crystal & system & functional & remark & binding energy E$_{b}$ of the oxygen 1s level with respect to the vacuum level of the surface without adsorbates (calibrated to one measured line) [eV] & O 1s BE shift from the substrate signal [eV] \\
\hline
(101) surface of α-cristobalite SiO$_{2}$ with a single-silanol density of 4.9 nm⁻² & surface O atom (bonded to Si, and to Ti of the adsorbate; 0.3 Å below the adsorbate-free surface's top heavy atom) beside the adsorbed product of the step O-Ti(C5H5)(NMe2)2* + O3 → O-Ti(NMe2)2(C5H5O3)* (earlier: TiCp(NMe2)3 binds at O-H and loses NMe2 as HNMe2), adsorption density 0.61 nm⁻² & PBEsol ΔSCF on r2SCAN+rVV10 geometries & its lab check passed, but had no case like this; the product may have lower forms & 536.78 & -1.16 \\